First-principles data

compound  symmetry  case  theory  remark  result
Nb₂TiSiC₄  P3m1  +1.6% strain applied along the [112̄0] axis  DFT (LDA)  -  calculated band gap 0.00 eV
ZrMo₂VSi₄  Pmm2  -  DFT-PBEsol  without LO-TO splitting  highest zone-center phonon frequency 425 cm-1
Hf₂Nb₂N₃  Imm2  -  r2SCAN+SOC  -  calculated band gap 0.00 eV
AuMg2GaO4  I-42m  -  MACE-MPA-0 (machine-learned potential)  -  lowest optical phonon at the zone centre (negative if imaginary) -56.42 cm⁻¹
In₂LuAlS₆  R3  -  DFT-r2SCAN  without LO-TO splitting  highest zone-center phonon frequency 349 cm-1
Sc2Co2MnCuGe4  C222  -  DFT-PBEsol  without LO-TO splitting  highest zone-center phonon frequency 336 cm-1
CoInO₄  P2₁/c  -  DFT-PBEsol  -  volume 10.5 Å³/atom
HfZrTiS₂Se₄  Cm  -  rVV10  -  highest zone-centre vibration of the computed cell 300.8 cm⁻¹
BaGe₂  R3̄m  at the lattice parameters of SrGe₂  SCAN  -  density of states within about 0.2 eV of the Fermi level 0.175 states/eV per atom; mean Fermi velocity 4.101 10⁵ m/s
Zr₂Co  I4/mmm  at the lattice parameters of Ti₂Co  N12  -  density of states within about 0.2 eV of the Fermi level 0.872 states/eV per atom; mean Fermi velocity 3.808 10⁵ m/s
Ca₂Cu₃Sn  R3̄m  -  DFT-PBEsol  -  bulk modulus 70 GPa
SrZnSb  C2/m  -  DFT (LDA)  -  bulk modulus 53 GPa